First-principles data

We ran r2SCAN on r2SCAN+rVV10 geometries on a free-standing HfO$_2$ slab (parent phase: tetragonal P42/nmc, orientation: (112), cation layers: 12) (pristine surface, fixed symmetry, indexed using lattice parameters 3.6, 3.6 and 5.2 Å) (remark: not checked against measurements) and found that its ΔE$_{bulk}$ of the parent phase relative to the m-phase (P21/c) is 147.5 meV per cation. We ran DFT-r2SCAN on a substitutional nitrogen impurity (N_O) in amorphous In-Ga-Zn-O of composition In:Ga:Zn = 1:3:2 (O site, d(Ga–O) = 1.86, 1.89 Å and d(In–O) = 2.19 Å in the defect-free cell) (remark: a learned potential made the glass; not checked against measurements, and a related check on crystals missed; a single hole may be bound too weakly; one site in one model; includes a lasting rearrangement of the glass) and found that its (1+/0) CTL below the CBM is 0.75 eV and its (1+/0) CTL above the VBM is 0.88 eV.